Relaxed structures from a DFT study of B on Cd's site in Mg3CdTe4 (P-43m)

They can include metastable forms and reference structures, such as a clean host or a free molecule. Learned potentials proposed many of the starting structures, and made any amorphous part.

A periodic cell (BCd5Mg18Te24, charge +1), relaxed in r2SCAN+rVV10:
48
Lattice="6.4584 -6.4584 6.4584 6.4584 -6.4584 -6.4584 6.4584 12.9167 0" pbc="T T T"
B 12.908 6.465 -6.433
Te 7.819 -5.102 -5.077
Te 11.554 5.1 -5.08
Mg 9.626 -6.529 -3.303
Mg 6.389 -3.287 -3.31
Mg 9.689 0.001 -3.28
Mg 12.986 3.289 -3.311
Mg 9.749 6.528 -3.305
Te 11.206 -4.841 -1.712
Te 8.087 -1.701 -1.737
Te 11.29 1.703 -1.736
Te 8.167 4.841 -1.716
Te 4.778 -4.776 -1.607
Te 14.508 -1.612 -1.616
Te 4.863 1.611 -1.614
Te 14.593 4.777 -1.606
Te 1.356 -1.356 -1.332
Te 18.007 1.36 -1.332
Cd 6.457 -6.456 -0.013
Cd 12.868 -6.389 0.005
Mg 9.69 -3.215 -0.025
Mg 16.204 -3.151 -0.045
Cd 6.491 -0.094 -0.009
Cd 12.884 0.093 -0.007
Mg 3.166 3.15 -0.044
Mg 9.682 3.215 -0.027
Cd 6.506 6.388 0
Mg 9.757 -9.732 0.071
Mg 9.612 9.735 0.067
Te 8.092 -4.82 1.628
Te 14.587 -4.758 1.595
Te 11.277 -1.606 1.613
Te 8.093 1.608 1.612
Te 4.786 4.759 1.592
Te 11.278 4.823 1.625
Te 11.224 -8.025 1.691
Te 4.859 -1.719 1.694
Te 14.512 1.721 1.697
Te 8.147 8.027 1.688
Mg 12.92 -3.213 3.21
Mg 9.683 0 3.243
Mg 6.449 3.212 3.21
Mg 9.606 -6.403 3.326
Mg 6.509 -3.31 3.329
Mg 12.858 3.312 3.329
Mg 9.763 6.403 3.324
Te 8.064 -1.613 4.869
Te 11.305 1.612 4.868

A periodic cell (BCd5Mg18Te24, charge -1), relaxed in r2SCAN+rVV10:
48
Lattice="6.4584 -6.4584 6.4584 6.4584 -6.4584 -6.4584 6.4584 12.9167 0" pbc="T T T"
Te 7.973 -4.949 -4.936
Te 11.379 4.925 -4.936
Te 11.26 -1.647 -4.842
Te 8.089 1.629 -4.847
Mg 9.62 -6.449 -3.292
Mg 6.469 -3.302 -3.295
Mg 12.884 3.277 -3.301
Mg 9.735 6.431 -3.294
Mg 9.673 -0.009 -3.239
Te 11.259 -4.841 -1.662
Te 8.074 -1.665 -1.663
Te 11.279 1.646 -1.667
Te 8.101 4.82 -1.672
Te 14.547 -1.645 -1.648
Te 4.816 1.63 -1.646
Te 14.552 4.797 -1.638
Te 11.265 8.089 -1.633
Te 17.835 1.524 -1.529
Cd 12.894 -6.477 -0.01
Mg 9.675 -3.245 -0.013
Mg 16.188 -3.181 0.032
Cd 6.441 -0.033 -0.008
Cd 12.923 0.023 -0.017
Mg 3.168 3.16 0.033
Mg 9.688 3.232 -0.017
Mg 16.185 3.174 -0.035
Cd 6.465 6.443 -0.015
Cd 12.915 6.447 -0.013
Mg 9.629 9.724 -0.041
Te 11.258 -8.099 1.643
Te 8.091 -4.836 1.641
Te 4.819 -1.667 1.648
Te 11.271 -1.631 1.615
Te 8.087 1.63 1.617
Te 14.534 1.651 1.65
Te 11.273 4.817 1.638
Te 8.094 8.077 1.631
Mg 12.908 -3.242 3.212
Mg 9.675 -0.008 3.232
Mg 6.443 3.225 3.218
Mg 9.626 -6.516 3.284
Mg 6.41 -3.295 3.276
Mg 12.939 3.271 3.282
Mg 9.729 6.496 3.272
Te 8.085 -1.657 4.817
Te 11.269 1.627 4.824
Te 14.424 4.918 4.934
B 12.903 6.453 6.452

A periodic cell (BCd5Mg18Te24, atomic moments summing to 0.5 μB), relaxed in r2SCAN+rVV10 with forces of up to 0.16 eV/Å left:
48
Lattice="6.4584 -6.4584 6.4584 6.4584 -6.4584 -6.4584 6.4584 12.9167 0" pbc="T T T"
B 6.452 -6.453 -6.439
Te 7.856 -5.058 -5.039
Te 11.513 5.063 -5.039
Mg 9.61 -6.49 -3.312
Mg 6.429 -3.302 -3.319
Mg 9.686 0.001 -3.266
Mg 12.941 3.304 -3.32
Mg 9.76 6.489 -3.311
Te 11.221 -4.842 -1.697
Te 8.081 -1.691 -1.715
Te 11.293 1.692 -1.714
Te 8.15 4.839 -1.7
Te 4.795 -4.792 -1.621
Te 14.535 -1.62 -1.622
Te 4.836 1.62 -1.621
Te 14.576 4.792 -1.62
Te 11.515 -11.511 -1.386
Te 7.853 11.516 -1.383
Mg 9.757 -9.744 0.012
Cd 6.457 -6.458 -0.005
Cd 12.872 -6.421 0.004
Mg 9.677 -3.23 -0.018
Mg 16.217 -3.142 0.006
Cd 6.473 -0.07 -0.009
Cd 12.902 0.069 -0.008
Mg 3.154 3.143 0.006
Mg 9.694 3.23 -0.017
Cd 6.502 6.417 0.003
Mg 9.614 9.747 0.01
Te 8.091 -4.827 1.649
Te 14.573 -4.775 1.603
Te 11.27 -1.615 1.616
Te 8.098 1.619 1.618
Te 4.798 4.776 1.604
Te 11.281 4.827 1.648
Te 11.232 -8.059 1.673
Te 4.843 -1.699 1.678
Te 14.53 1.7 1.678
Te 8.139 8.062 1.671
Mg 12.912 -3.22 3.218
Mg 6.456 3.22 3.22
Mg 9.604 -6.46 3.325
Mg 6.46 -3.309 3.325
Mg 9.685 0.002 3.253
Mg 12.914 3.311 3.327
Mg 9.765 6.459 3.322
Te 8.073 -1.631 4.86
Te 11.3 1.631 4.861

A periodic cell (BCd5Mg18Te24, charge -1), relaxed in r2SCAN+rVV10 with forces of up to 0.14 eV/Å left:
48
Lattice="6.4584 -6.4584 6.4584 6.4584 -6.4584 -6.4584 6.4584 12.9167 0" pbc="T T T"
Te 11.49 4.994 -5.146
Te 7.974 -4.932 -4.892
Te 8.109 1.659 -4.806
Mg 13.04 3.25 -3.441
Mg 9.768 6.51 -3.397
Mg 9.635 -6.367 -3.27
Mg 6.517 -3.265 -3.284
Mg 12.894 -3.218 -3.22
Mg 9.713 0.002 -3.233
Te 8.133 -8.123 -1.673
Te 4.759 -4.75 -1.656
Te 11.32 1.734 -1.747
Te 8.145 4.875 -1.743
Te 11.278 -4.823 -1.606
Te 8.086 -1.614 -1.631
Te 4.791 1.655 -1.588
Te 14.45 -1.639 -1.546
Te 7.826 11.496 -1.357
Te 11.596 -11.387 -1.246
Cd 6.451 -6.44 -0.103
Mg 9.655 3.225 -0.077
Mg 9.673 -3.211 0.011
Mg 16.189 -3.183 -0.018
Cd 6.418 -0.031 0.041
Cd 12.886 0.139 0.026
Mg 16.154 3.186 0.049
Cd 12.88 -6.463 0.075
Mg 3.15 3.182 0.13
Cd 6.626 6.503 0.073
Mg 9.546 9.667 0.098
Te 11.291 4.803 1.517
Te 8.052 -4.825 1.631
Te 11.259 -1.588 1.636
Te 8.095 1.645 1.637
Te 4.857 4.843 1.608
Te 11.199 -8.058 1.74
Te 4.794 -1.68 1.698
Te 14.466 1.753 1.735
Te 8.321 7.901 1.838
Mg 12.892 -3.22 3.232
Mg 9.557 -6.432 3.342
Mg 6.431 -3.299 3.32
Mg 9.665 0 3.284
Mg 12.773 3.422 3.413
Mg 10.254 5.986 3.802
Te 8.069 -1.639 4.88
Te 11.31 1.576 4.892
B 11.956 5.535 5.475

A periodic cell (BCd5Mg18Te24, charge -1), relaxed in r2SCAN+rVV10 with forces of up to 0.23 eV/Å left:
48
Lattice="6.4584 -6.4584 6.4584 6.4584 -6.4584 -6.4584 6.4584 12.9167 0" pbc="T T T"
Te 11.457 4.983 -5.222
Te 8.025 -4.886 -4.851
Te 8.082 1.614 -4.775
Mg 13.027 3.3 -3.472
Mg 9.775 6.555 -3.457
Mg 9.68 -6.37 -3.27
Mg 6.543 -3.229 -3.27
Mg 9.762 0.006 -3.224
Te 11.361 1.749 -1.751
Te 8.196 4.898 -1.763
Te 8.166 -8.129 -1.686
Te 4.795 -4.749 -1.678
Te 11.32 -4.806 -1.623
Te 8.124 -1.599 -1.622
Te 4.837 1.672 -1.587
Te 14.49 -1.612 -1.546
Te 1.493 -1.319 -1.258
Te 11.608 -11.407 -1.241
Cd 6.498 -6.429 -0.138
Mg 9.7 3.251 -0.093
Cd 12.886 -6.481 0.05
Mg 16.116 -3.26 0.009
Mg 9.714 -3.206 0.006
Cd 6.46 -0.014 0.042
Cd 6.658 6.522 0.038
Cd 12.958 0.205 0.054
Mg 3.182 3.197 0.114
Mg 16.127 3.171 0.09
Mg 9.625 9.664 0.098
Te 11.311 4.86 1.482
Te 8.083 -4.822 1.615
Te 11.305 -1.575 1.609
Te 8.131 1.678 1.621
Te 4.887 4.865 1.588
Te 11.216 -8.056 1.727
Te 4.859 -1.672 1.706
Te 14.422 1.847 1.817
Te 8.307 7.956 1.806
Mg 12.916 -3.186 3.241
Mg 9.698 0.012 3.242
Mg 6.472 3.276 3.221
Mg 9.606 -6.407 3.328
Mg 6.474 -3.306 3.323
Mg 12.607 3.707 3.646
Mg 10.261 6.032 3.755
Te 8.108 -1.625 4.857
Te 11.299 1.587 4.892
B 12.056 5.578 5.393

A periodic cell (BCd11Mg36Te48, charge +1), relaxed in r2SCAN+rVV10:
96
Lattice="6.4584 12.9167 6.4584 6.4584 6.4584 -12.9167 -6.4584 12.9167 -6.4584" pbc="T T T"
B -0.001 19.372 -19.353
Te 1.361 20.729 -18
Mg 0.056 16.204 -16.201
Mg 3.169 19.323 -16.197
Mg 3.25 12.875 -16.111
Te 4.776 20.968 -14.588
Te 4.82 14.556 -14.543
Te 1.628 17.744 -14.526
Te 4.816 27.44 -14.534
Cd -0.01 12.918 -12.901
Cd 6.469 12.953 -12.901
Mg 3.238 16.146 -12.892
Mg -3.206 16.165 -12.939
Cd 0.005 19.383 -12.879
Cd 6.466 19.388 -12.897
Mg 3.226 22.582 -12.927
Cd 6.457 25.796 -12.904
Mg 3.289 9.625 -12.844
Te 4.832 11.302 -11.275
Te 1.626 14.557 -11.264
Te 8.106 14.568 -11.259
Te -1.635 17.738 -11.267
Te 4.822 17.759 -11.261
Te 1.642 21.016 -11.261
Te 4.831 24.16 -11.275
Te 8.098 27.43 -11.262
Te 8.151 20.98 -11.203
Mg 6.416 9.622 -9.75
Mg 3.293 6.513 -9.743
Mg 3.226 12.932 -9.662
Mg 9.673 12.89 -9.69
Mg 0.008 16.168 -9.66
Mg 6.459 16.158 -9.676
Mg 3.225 19.384 -9.653
Mg 0.008 22.614 -9.67
Mg 6.474 22.587 -9.656
Mg 3.256 25.839 -9.7
Mg -0.041 9.71 -9.647
Mg -3.303 12.967 -9.598
Mg 9.758 19.332 -9.596
Te 4.834 8.093 -8.076
Te 8.079 11.21 -8.147
Te 1.641 11.28 -8.082
Te -1.626 14.546 -8.065
Te 4.835 14.565 -8.078
Te 8.081 17.761 -8.055
Te 4.799 21.04 -8.055
Te 1.656 24.216 -8.092
Te 4.861 27.512 -8.146
Te 1.622 17.77 -8.039
Te 8.135 24.14 -8.034
Te 11.557 20.737 -7.79
Cd 6.507 12.923 -6.481
Mg -3.296 16.075 -6.479
Mg 9.761 16.216 -6.49
Cd 0.002 6.449 -6.446
Mg -3.296 9.742 -6.387
Mg 3.24 9.704 -6.434
Cd 0.035 12.922 -6.437
Mg 3.235 16.159 -6.437
Cd -0.032 19.388 -6.391
Cd 6.42 19.395 -6.433
Mg 3.196 22.619 -6.407
Te 11.562 18.015 -5.077
Te 8.169 14.601 -4.853
Te 1.641 8.089 -4.814
Te -1.618 11.283 -4.818
Te 4.861 11.307 -4.823
Te 1.648 14.559 -4.801
Te -1.695 17.67 -4.822
Te 4.811 17.76 -4.788
Te 8.063 21.024 -4.794
Te 4.756 24.243 -4.755
Te 1.589 21.065 -4.722
Mg 3.243 6.463 -3.214
Mg 0.017 9.685 -3.205
Mg 3.253 12.924 -3.218
Mg -0.017 16.124 -3.216
Mg 6.487 16.158 -3.244
Mg 3.203 19.381 -3.186
Mg 0.054 3.154 -3.141
Mg -0.057 22.676 -3.13
Te 8.145 17.778 -1.688
Te 1.634 4.832 -1.607
Te 4.827 8.103 -1.611
Te 1.646 11.299 -1.62
Te 4.844 14.579 -1.637
Te 1.633 17.701 -1.609
Te 4.762 21.049 -1.577
Te 1.359 24.47 -1.334
Mg 3.235 9.701 0.016
Cd 6.473 12.935 -0.019
Mg 3.246 16.127 0.04
Te 4.846 11.308 1.642
Te 8.109 14.565 1.628
Te 4.871 17.675 1.701

A periodic cell (BCd11Mg36Te48, charge -1), relaxed in r2SCAN+rVV10:
96
Lattice="6.4584 12.9167 6.4584 6.4584 6.4584 -12.9167 -6.4584 12.9167 -6.4584" pbc="T T T"
Te 1.652 17.744 -14.61
Te 4.809 27.418 -14.559
Cd 0.008 19.366 -12.976
Mg 3.307 9.633 -12.909
Mg 3.231 16.158 -12.949
Mg 3.266 22.598 -12.937
Te 4.85 11.276 -11.257
Te 1.632 14.563 -11.299
Te -1.626 17.733 -11.322
Te 4.831 17.76 -11.318
Te 1.643 20.998 -11.323
Te 4.883 24.142 -11.265
Mg 6.57 9.617 -9.766
Mg 6.481 29.159 -9.849
Mg 3.223 12.907 -9.704
Mg -0.013 16.145 -9.686
Mg 6.433 16.133 -9.728
Mg 3.231 19.371 -9.704
Mg 6.57 22.506 -9.721
Mg 0.014 22.604 -9.729
Mg 3.27 25.817 -9.734
Te 4.836 8.088 -8.157
Te 4.866 27.526 -8.201
Te 1.618 11.282 -8.102
Te 8.101 11.267 -8.098
Te -1.667 14.568 -8.092
Te 4.805 14.553 -8.104
Te 7.996 17.707 -8.065
Te 1.618 17.76 -8.095
Te 4.791 21.054 -8.107
Te 1.655 24.206 -8.133
Te 8.122 24.161 -8.067
Mg 3.237 9.663 -6.503
Cd -0.035 12.917 -6.467
Cd 6.483 12.935 -6.483
Mg 3.215 16.156 -6.465
Mg 9.709 16.179 -6.509
Cd 6.406 19.414 -6.472
Cd 6.448 25.853 -6.496
Mg -3.286 16.082 -6.356
Cd 0.023 19.431 -6.422
Mg 3.194 22.623 -6.423
Te 11.448 17.909 -5.175
Te 4.829 11.277 -4.869
Te -4.889 14.419 -4.906
Te 1.639 8.089 -4.84
Te -1.663 11.289 -4.825
Te 1.627 14.543 -4.84
Te 8.129 14.564 -4.841
Te -1.601 17.732 -4.838
Te 4.795 17.764 -4.818
Te 8.059 21.041 -4.845
Te 4.764 24.268 -4.797
Te 1.591 21.083 -4.737
Mg 9.776 19.394 -3.399
Mg -0.007 9.698 -3.251
Mg 3.233 12.901 -3.254
Mg -3.231 13.024 -3.255
Mg 6.473 16.172 -3.266
Mg -3.223 19.338 -3.253
Mg 0.036 3.172 -3.176
Mg 3.236 6.436 -3.248
Mg 0.015 16.146 -3.215
Mg 3.194 19.392 -3.207
Mg 6.416 22.632 -3.238
Mg 3.111 25.872 -3.168
Mg -0.104 22.737 -3.125
Te -1.629 8.084 -1.653
Te 4.841 8.086 -1.676
Te 4.807 14.59 -1.678
Te 8.141 17.802 -1.728
Te 1.675 4.815 -1.62
Te 1.621 11.298 -1.646
Te -1.558 14.529 -1.59
Te 1.679 17.694 -1.596
Te 4.763 21.072 -1.614
Te 1.365 24.404 -1.458
Mg 3.217 9.668 -0.054
Cd 6.469 12.961 -0.083
Mg 9.705 16.166 -0.076
Cd 0.004 6.439 -0.008
Cd -0.003 19.333 -0.024
Cd 6.449 19.383 -0.032
Mg 3.114 22.691 0.007
Cd 0.148 13.001 0.122
Mg 3.205 16.052 0.102
Te 4.869 11.261 1.499
Te 1.647 8.088 1.621
Te 8.102 14.578 1.573
Te 4.869 17.701 1.645
Te 1.636 20.976 1.611
Te 1.876 14.373 1.863
Mg 3.242 19.343 3.221
Mg 3.778 12.475 3.749
Te 5.159 14.465 5.132
B 5.482 11.975 5.419

A periodic cell (BCd11Mg36Te48, atomic moments summing to 0.5 μB), relaxed in r2SCAN+rVV10:
96
Lattice="6.4584 12.9167 6.4584 6.4584 6.4584 -12.9167 -6.4584 12.9167 -6.4584" pbc="T T T"
Te 1.396 20.784 -17.973
Te 1.627 17.74 -14.557
Te 4.817 27.459 -14.548
Mg 3.3 9.622 -12.91
Mg 3.23 16.151 -12.915
Cd -0.001 19.375 -12.909
Mg 3.22 22.589 -12.942
Te 4.831 11.289 -11.288
Te 1.629 14.555 -11.281
Te -1.637 17.739 -11.279
Te 4.823 17.752 -11.274
Te 1.635 21.012 -11.279
Te 4.827 24.172 -11.297
Te 8.133 20.985 -11.24
Mg 3.304 6.468 -9.766
Mg 6.452 9.613 -9.772
Mg 6.464 29.133 -9.774
Mg 3.233 12.924 -9.686
Mg -0.005 16.149 -9.675
Mg 6.468 16.16 -9.68
Mg 3.225 19.383 -9.674
Mg 0.009 22.612 -9.679
Mg 6.47 22.595 -9.681
Mg 3.252 25.845 -9.709
Mg -3.311 12.916 -9.605
Mg 9.77 19.379 -9.602
Te 4.831 8.093 -8.099
Te 8.075 11.231 -8.149
Te 1.642 11.28 -8.096
Te -1.642 14.546 -8.081
Te 4.832 14.561 -8.091
Te 1.627 17.752 -8.071
Te 8.097 17.759 -8.074
Te 4.809 21.031 -8.077
Te 1.651 24.22 -8.1
Te 8.127 24.154 -8.067
Te 4.852 27.504 -8.145
Te 11.513 20.797 -7.852
Mg 3.24 9.691 -6.455
Cd 0.014 12.917 -6.457
Cd 6.497 12.916 -6.48
Mg -3.307 16.066 -6.453
Mg 9.768 16.225 -6.456
B 12.913 19.37 -6.455
Cd 6.444 25.829 -6.467
Mg 3.235 16.153 -6.449
Cd -0.02 19.377 -6.418
Cd 6.444 19.39 -6.449
Mg 3.207 22.616 -6.429
Te 11.505 17.971 -5.043
Te 8.144 14.586 -4.859
Te 1.641 8.089 -4.823
Te -1.636 11.281 -4.835
Te 4.845 11.295 -4.827
Te 1.643 14.551 -4.818
Te -1.682 17.688 -4.835
Te 4.817 17.758 -4.808
Te 1.599 21.046 -4.766
Te 8.086 21.022 -4.816
Te 4.77 24.234 -4.785
Mg -3.308 12.906 -3.312
Mg 3.233 6.455 -3.218
Mg 0.007 9.692 -3.23
Mg 3.248 12.924 -3.226
Mg -0.019 16.129 -3.232
Mg 6.486 16.157 -3.248
Mg -3.232 19.358 -3.231
Mg 3.208 19.382 -3.207
Mg 6.432 22.617 -3.222
Mg 0.011 3.148 -3.147
Mg 0 22.682 -3.136
Te -1.676 14.519 -1.677
Te 8.134 17.771 -1.687
Te 1.633 4.82 -1.62
Te -1.635 8.098 -1.64
Te 4.825 8.102 -1.624
Te 1.645 11.291 -1.631
Te 4.845 14.57 -1.642
Te 1.625 17.712 -1.624
Te 4.783 21.037 -1.61
Te 1.417 24.424 -1.402
Cd 0.011 6.479 0.003
Mg 3.241 9.703 0.015
Cd 0.001 12.93 0.001
Cd 6.473 12.931 -0.004
Mg 3.242 16.134 0.019
Mg 9.698 16.154 -0.026
Cd -0.004 19.363 -0.002
Cd 6.458 19.36 -0.008
Mg 3.157 22.667 -0.004
Te 1.647 8.105 1.646
Te 4.845 11.3 1.645
Te 8.109 14.562 1.632
Te 1.642 20.995 1.632
Te 4.86 17.687 1.676
Mg 3.24 19.349 3.234

A periodic cell (BCd5Mg18Te24, charge -1), relaxed in r2SCAN+rVV10 with forces of up to 0.11 eV/Å left:
48
Lattice="6.4584 -6.4584 6.4584 6.4584 -6.4584 -6.4584 6.4584 12.9167 0" pbc="T T T"
Te 11.558 5.079 -5.021
Te 7.983 -4.948 -4.923
Mg 13.023 3.249 -3.378
Mg 9.737 6.524 -3.363
Mg 9.64 -6.384 -3.288
Mg 6.554 -3.268 -3.294
Mg 9.683 0.057 -3.314
Mg 12.879 -3.247 -3.227
Te 8.166 -8.142 -1.655
Te 4.788 -4.751 -1.66
Te 8.118 -1.598 -1.663
Te 11.309 1.706 -1.741
Te 8.148 4.835 -1.748
Te 11.282 -4.854 -1.611
Te 14.419 -1.602 -1.6
Te 4.826 1.626 -1.633
Te 7.809 11.497 -1.373
Te 17.961 1.394 -1.335
Mg 16.451 -2.927 -0.26
Cd 6.466 -6.455 -0.104
Mg 9.668 3.211 -0.071
Mg 9.691 -3.213 -0.016
Cd 6.432 -0.052 0.025
Cd 12.878 0.131 0.043
Cd 6.598 6.427 0.042
Mg 9.571 9.704 0.036
Cd 12.953 -6.422 0.091
Mg 3.177 3.148 0.088
Mg 16.19 3.158 0.061
Te 14.701 -4.678 1.491
Te 11.283 4.812 1.531
Te 8.075 -4.839 1.618
Te 11.273 -1.62 1.637
Te 8.095 1.629 1.633
Te 4.84 4.819 1.605
Te 11.248 -8.061 1.715
Te 4.809 -1.7 1.693
Te 14.46 1.764 1.735
Te 8.264 7.951 1.752
Mg 12.957 -3.281 3.162
Mg 9.565 -6.473 3.331
Mg 6.429 -3.355 3.315
Mg 9.64 -0.052 3.266
Mg 12.743 3.419 3.432
Mg 9.955 6.218 3.516
Te 11.325 1.509 4.845
Te 8.05 -1.684 4.874
B 11.865 5.442 5.49

A periodic cell (BCd5Mg18Te24, charge +1), relaxed in HSE06:
48
Lattice="6.4584 -6.4584 6.4584 6.4584 -6.4584 -6.4584 6.4584 12.9167 0" pbc="T T T"
B 12.914 6.458 -6.439
Te 7.803 -5.11 -5.088
Te 11.562 5.115 -5.087
Mg 9.623 -6.528 -3.304
Mg 6.391 -3.286 -3.308
Mg 9.688 0.001 -3.283
Mg 12.981 3.29 -3.31
Mg 9.747 6.529 -3.302
Te 11.207 -4.844 -1.713
Te 8.084 -1.697 -1.735
Te 11.292 1.7 -1.734
Te 8.165 4.842 -1.714
Te 4.779 -4.773 -1.605
Te 14.512 -1.61 -1.612
Te 4.859 1.61 -1.611
Te 14.593 4.775 -1.605
Te 1.357 -1.356 -1.325
Te 18.015 1.355 -1.316
Cd 6.457 -6.457 -0.013
Cd 12.87 -6.388 0.003
Mg 9.687 -3.217 -0.027
Mg 16.206 -3.148 -0.042
Cd 6.492 -0.091 -0.009
Cd 12.882 0.09 -0.007
Mg 3.164 3.148 -0.041
Mg 9.684 3.217 -0.028
Cd 6.504 6.387 0
Mg 9.754 -9.73 0.074
Mg 9.615 9.733 0.071
Te 8.087 -4.823 1.625
Te 14.586 -4.757 1.593
Te 11.275 -1.607 1.61
Te 8.095 1.608 1.609
Te 4.786 4.758 1.592
Te 11.282 4.826 1.624
Te 11.228 -8.027 1.69
Te 4.86 -1.715 1.693
Te 14.51 1.717 1.694
Te 8.144 8.028 1.688
Mg 12.917 -3.211 3.208
Mg 9.684 0 3.243
Mg 6.452 3.212 3.208
Mg 9.606 -6.402 3.324
Mg 6.506 -3.312 3.329
Mg 12.861 3.313 3.328
Mg 9.765 6.403 3.324
Te 8.062 -1.616 4.869
Te 11.308 1.615 4.869

A periodic cell (BCd5Mg18Te24, charge -1), relaxed in HSE06:
48
Lattice="6.4584 -6.4584 6.4584 6.4584 -6.4584 -6.4584 6.4584 12.9167 0" pbc="T T T"
Te 11.481 4.993 -5.154
Te 7.994 -4.912 -4.871
Te 8.102 1.654 -4.806
Mg 13.04 3.256 -3.43
Mg 9.767 6.514 -3.394
Mg 9.641 -6.374 -3.264
Mg 6.512 -3.258 -3.277
Mg 12.895 -3.221 -3.219
Mg 9.712 0.003 -3.234
Te 8.133 -8.12 -1.658
Te 11.322 1.729 -1.744
Te 8.151 4.872 -1.739
Te 4.761 -4.752 -1.648
Te 11.277 -4.823 -1.604
Te 8.086 -1.611 -1.627
Te 4.795 1.651 -1.59
Te 14.452 -1.645 -1.543
Te 7.82 11.485 -1.362
Te 11.579 -11.39 -1.256
Cd 6.45 -6.44 -0.099
Mg 9.661 3.225 -0.073
Mg 9.675 -3.21 0.011
Mg 16.183 -3.189 -0.016
Cd 6.42 -0.03 0.037
Cd 12.886 0.131 0.023
Cd 12.879 -6.461 0.07
Mg 3.153 3.186 0.121
Mg 16.159 3.188 0.055
Cd 6.619 6.495 0.069
Mg 9.553 9.674 0.1
Te 11.299 4.801 1.519
Te 8.05 -4.824 1.625
Te 11.261 -1.589 1.636
Te 8.094 1.644 1.634
Te 4.855 4.842 1.612
Te 11.203 -8.048 1.739
Te 4.808 -1.675 1.696
Te 14.467 1.742 1.722
Te 8.296 7.915 1.816
Mg 12.893 -3.219 3.234
Mg 9.552 -6.428 3.342
Mg 6.433 -3.301 3.321
Mg 9.665 0.002 3.282
Mg 12.779 3.41 3.406
Mg 10.251 5.983 3.801
Te 8.066 -1.632 4.877
Te 11.308 1.576 4.893
B 11.956 5.534 5.472

A periodic cell (BCd5Mg18Te24, net moment 1 μB), relaxed in HSE06:
48
Lattice="6.4584 -6.4584 6.4584 6.4584 -6.4584 -6.4584 6.4584 12.9167 0" pbc="T T T"
B 6.455 -6.457 -6.445
Te 7.867 -5.053 -5.032
Te 11.507 5.052 -5.034
Mg 9.615 -6.483 -3.304
Mg 6.431 -3.303 -3.317
Mg 9.687 0.001 -3.263
Mg 12.937 3.301 -3.313
Mg 9.759 6.486 -3.311
Te 11.23 -4.84 -1.688
Te 8.078 -1.686 -1.708
Te 11.294 1.683 -1.703
Te 8.145 4.842 -1.695
Te 4.793 -4.792 -1.619
Te 14.541 -1.616 -1.619
Te 4.831 1.617 -1.621
Te 14.574 4.795 -1.619
Te 11.498 -11.497 -1.393
Te 1.415 -1.417 -1.393
Mg 9.754 -9.739 0.008
Cd 6.454 -6.455 -0.006
Cd 12.881 -6.425 0.005
Mg 9.678 -3.229 -0.017
Mg 16.217 -3.146 0.006
Cd 6.467 -0.068 -0.008
Cd 12.907 0.065 -0.006
Mg 3.157 3.143 0.009
Mg 9.692 3.231 -0.016
Cd 6.495 6.421 -0.002
Mg 9.617 9.743 0.012
Te 8.088 -4.825 1.642
Te 14.573 -4.779 1.603
Te 11.274 -1.614 1.617
Te 8.095 1.618 1.617
Te 4.8 4.78 1.604
Te 11.282 4.828 1.642
Te 11.239 -8.059 1.667
Te 4.841 -1.695 1.677
Te 14.532 1.695 1.672
Te 8.13 8.06 1.668
Mg 12.911 -3.222 3.219
Mg 6.459 3.224 3.223
Mg 9.606 -6.462 3.315
Mg 6.457 -3.308 3.323
Mg 9.684 0.003 3.25
Mg 12.918 3.311 3.318
Mg 9.765 6.465 3.316
Te 8.076 -1.634 4.858
Te 11.302 1.634 4.854

A periodic cell (BCd5Mg18Te24, charge +1), relaxed in DD-RSH-CAM:
48
Lattice="6.4584 -6.4584 6.4584 6.4584 -6.4584 -6.4584 6.4584 12.9167 0" pbc="T T T"
B 12.914 6.458 -6.438
Te 7.802 -5.111 -5.085
Te 11.563 5.117 -5.085
Mg 9.623 -6.528 -3.304
Mg 6.392 -3.286 -3.308
Mg 9.688 0.001 -3.284
Mg 12.981 3.29 -3.311
Mg 9.747 6.53 -3.302
Te 11.202 -4.839 -1.717
Te 8.089 -1.701 -1.739
Te 11.287 1.703 -1.739
Te 8.169 4.838 -1.719
Te 4.773 -4.767 -1.611
Te 14.517 -1.615 -1.616
Te 4.855 1.615 -1.615
Te 14.599 4.77 -1.611
Te 1.356 -1.354 -1.327
Te 18.016 1.353 -1.318
Cd 6.457 -6.458 -0.015
Cd 12.869 -6.389 0.004
Mg 9.686 -3.217 -0.027
Mg 16.208 -3.147 -0.041
Cd 6.491 -0.091 -0.009
Cd 12.883 0.089 -0.007
Mg 3.162 3.147 -0.041
Mg 9.686 3.218 -0.028
Cd 6.504 6.387 0
Mg 9.755 -9.732 0.074
Mg 9.614 9.735 0.071
Te 8.091 -4.82 1.631
Te 14.592 -4.752 1.596
Te 11.27 -1.611 1.614
Te 8.1 1.613 1.613
Te 4.78 4.753 1.595
Te 11.279 4.822 1.629
Te 11.223 -8.032 1.695
Te 4.855 -1.72 1.698
Te 14.516 1.721 1.7
Te 8.149 8.033 1.693
Mg 12.918 -3.211 3.208
Mg 9.684 0 3.243
Mg 6.451 3.212 3.208
Mg 9.606 -6.402 3.325
Mg 6.506 -3.313 3.33
Mg 12.861 3.313 3.328
Mg 9.765 6.404 3.325
Te 8.066 -1.62 4.865
Te 11.304 1.619 4.865
